Within r2SCAN+rVV10, a Mn adatom on Al(111) is found to have a shortest distance to an Al atom at the transition state of the lowest-barrier hop of 2.60 Å, a z$_{TS}$ − z$_{top}$(clean) for the lowest-barrier hop of 2.03 Å and an absolute Hirshfeld spin moment of the adatom at the saddle point of the easiest hop of 4.75 μB.